Simulation summary

| Crystal | Symmetry | System | Method | Remark | Result |
|---|---|---|---|---|---|
| ordered Ta0.75Nb0.25C | P-6m2 | neutral vacancy on the Nb sublattice (V(Nb)), 32-atom cell | r2SCAN | - | density of states within about 0.4 eV of the Fermi level 0.287 states/eV per atom |
| cubic indium(III) nitride(110) surface | - | 10.7 Å film | PBEsol | doubtful: it includes the strain energy of another functional's geometry | surface energy 1.40 J/m2 |
| SnCu2Ag | Amm2 | - | PBEsol | - | lattice constant a 4.374 Å; lattice constant b 5.664 Å; lattice constant c 9.958 Å |
| WSeTe | - | two-dimensional (2D) nanosheet | PBEsol | doubtful | ionization potential 4.66 eV |